Task: estimate the DFT (PBEsol) result for the band of the O-H stretch of hydrogen-bonded OH bonded to Si (one mode per cell) at the reacting site before the step Zn-O-H* + HfCl4 → Zn-O-HfCl3* + HCl (earlier: ZnMe2 binds at O-H and loses Me as CH4, then H2O replaces the grafted group's Me with OH, releasing CH4) on α-cristobalite SiO2(101) with 4.9 single silanols per nm² (1.6 nm² cell) (remark: such values missed their lab check in r2SCAN+rVV10).
Answer: harm. freq. 2626 1/cm